When the reaction B-N + HCl → B-Cl + H-N of one molecule with one B-N bond in amorphous sp²-bonded BN (at one 1.45 Å bond picked for a low transition state, with the attacked B bonded to 3 N, and the leaving N to 3 B at angles of 112° and 115° to the bond) is calculated with r²SCAN+rVV10 (remark: this method missed its lab check on reaction energies; the glass is a bond-switching model; the molecule falls apart with next to no barrier; the attacked bond doesn't fully break), the free energy change of the reaction at 25 °C with every gaseous species at 1 bar is -0.40 eV, the free energy change of the reaction at 400 °C with every gaseous species at 1 bar is 0.21 eV and the free energy change of the reaction at 900 °C with every gaseous species at 1 bar is 1.00 eV.